Calculated properties

When Al on the In site in cubic BaInO3 in Pm-3m (on 1 of 7 sublattice sites) is calculated with PBEsol, the DOS near EF (about ±0.4 eV) is 0.873 states/eV per atom.